Computed values

Q: What does WC give for the AlGaAsSb (010) surface (space group #26) (slab thickness = 21.6 Å) (remark: doubtful: it includes the strain energy of another functional's geometry)?
A: The γ_surf is 0.50 J m⁻².

Q: What does DFT-HSE06 give for Si substituting for As in In2Ga4As3Sb3 (space group P31m) (1 in 9) (remark: doubtful: it includes the strain energy of another functional's geometry)?
A: The substitutional energy is 1.60 eV.

Task: estimate the DFT-r2SCAN result for a neutral S vacancy (V_S) (5-fold site) in ZrSc6S8 (space group #225) (30 atoms/cell).
Answer: mean density of states in a window of roughly ±0.4 eV centred on EF 0.476 states/eV per atom

Task: estimate the DFT (LDA) result for the AuSb (110) surface (space group #225) (slab thickness = 6.0 Å) (remark: doubtful).
Answer: vacuum work function 4.79 eV

Q: What does HISS give for ZnPdNbTi (space group #99)?
A: The mean density of states in a window of roughly ±0.4 eV centred on EF is 0.500 states/eV per atom.

Q: What does r2SCAN+SOC give for a neutral Al vacancy (V_Al) (site 2 of 2) in ordered Sc3Ga0.25Al0.75 (space group #123) (32-atom cell, μi = μi(pure element)) (remark: doubtful: it includes the strain energy of another functional's geometry)?
A: The formation enthalpy is 3.72 eV.

Q: What does DFT-HSE06 give for Sn2PbK2Se4 (space group #12)?
A: The E_form is -0.77 eV per atom.

Q: What does DFT-r2SCAN give for the AgSb3 (11-20) surface (space group #166) (slab thickness = 12.6 Å)?
A: The vacuum work function is 4.50 eV.

Task: estimate the DFT (LDA) result for the InCu2Gd (110) surface (space group #225) (slab thickness = 9.3 Å) (remark: doubtful: it includes the strain energy of another functional's geometry).
Answer: γ_surf 1.45 J m⁻²

Q: What does DFT-PBEsol give for the (100) surface of LaAuGaAl2 (space group Imm2) (6.5 Å film) (remark: doubtful)?
A: The mean density of states in a window of roughly ±0.2 eV centred on EF is 0.521 states/eV per atom.

Q: What does DFT-PBEsol give for the Cu3Au-type Pd3Pu (111) surface (slab thickness = 7.0 Å)?
A: The γ_surf is 1.56 J m⁻².

Task: estimate the DFT-r2SCAN result for ordered Zr0.5Ti0.5Si2 (space group #2).
Answer: atomic volume 15.6 Å3/atom

Task: estimate the DFT-PBEsol result for the TlCsO2 (11-20) surface (space group #166) (slab thickness = 5.3 Å).
Answer: EA 2.68 eV

Q: What does DFT-r2SCAN give for a neutral Ni vacancy in YNi2Ga (space group P63/mmc) (32-atom cell, from the pure elements)?
A: The formation enthalpy is 0.83 eV.

Task: estimate the r2SCAN+D3(BJ) result for CuSiP2 (space group #122).
Answer: atomic volume 17.4 Å3/atom

Task: estimate the DFT-r2SCAN result for Ge3Si8C (space group Cm).
Answer: mean density of states in a window of roughly ±0.4 eV centred on EF 0.056 states/eV per atom